[HSE] KRbAg2O4 in Amm2, at 5 GPa: calculated direct gap Eg,dir = 2.789 eV
[LAK] ordered Ge0.5Si0.5O2 in I4_1md, no. 109: calculated direct gap Eg,dir = 4.399 eV
[r²SCAN] gold sulfide Au2S in Pn-3m, no. 224, at 2 GPa: calculated direct gap Eg,dir = 2.331 eV
[HSE] ordered LiIn0.5Ga0.5Te2 in I-4, no. 82: calculated direct gap Eg,dir = 2.430 eV
[sX-LDA] HfRhBi in F-43m: calculated direct gap Eg,dir = 0.567 eV
[HISS] InScGaAl2N5 in Cm: calculated direct gap Eg,dir = 3.934 eV
[HISS+SOC] BiCa2Rb2Sb in P4mm, no. 99, +3% uniaxial strain along [100]: calculated direct gap Eg,dir = 1.550 eV
[HISS+SOC] bismuth tantalum selenide BiTaSe4 in I4_1/a, no. 88: calculated direct gap Eg,dir = 0.889 eV, hole effective mass mh* harmonically averaged over directions = 0.544 mₑ
[r²SCAN] Al4As4CdS in R3m, no. 160: calculated direct gap Eg,dir = 2.053 eV
[B1WC] LiPbNO in R3m: calculated direct gap Eg,dir = 0.757 eV
[HSEsol] ordered Ga0.75Al0.25Sb in Amm2, no. 38: calculated direct gap Eg,dir = 1.010 eV
[HSE06+D3(BJ)] alpha-As2Se3, -1% uniaxial strain along [001]: calculated direct gap Eg,dir = 2.007 eV, strain energy per atom = 0.814 meV atom⁻¹, stress along the uniaxial loading direction (positive for tension) = -1.058 GPa; vs lab value: unstrained As2Se3 (phase not stated): smallest direct gap 2.2 eV (single crystal, optical absorption and photoconduction)
[HSE] AsCoS in P2_13, no. 198, on the lattice of RhAsS: calculated direct gap Eg,dir = 2.002 eV
[LDA] Cl4I2InNa3 in P-1, no. 2, +2% biaxial strain in the (001) plane: calculated direct gap Eg,dir = 1.845 eV
[SOGGA11-X] GeLi2PbS4 in I-42m, no. 121: calculated direct gap Eg,dir = 4.781 eV
[HSE] Be3CdS2Se2 in R3m, no. 160: calculated direct gap Eg,dir = 2.190 eV, hole effective mass mh* harmonically averaged over directions = 0.502 mₑ